First-principles data

compound	case	theory	result
layered hexagonal (held flat) Al0.67Sc0.33N with C on 4.17% of the anion sites and O on 4.17% of the anion sites	cell and ions relaxed to zero stress, single Al32Sc16C2N44O2 SQS cell	r²SCAN+rVV10	effective coordination number around O 3.7; d_mean(O), bond length 2.018 Å; effective coordination number around C 4.8; d_mean(C), bond length 2.024 Å
antipolar orthorhombic Pbca Hf0.5Zr0.5O2 with a barium cation fraction of 6.25% and a compensating oxygen-vacancy concentration of 3.12% of O sites	Hf15Zr15Ba2O62 SQS supercell, one configuration, matched to the polar phase's (001) plane at -2% biaxial strain, own lowest-energy orientation	r²SCAN+rVV10	effective coordination number around O 3.2; d_mean(O), bond length 2.133 Å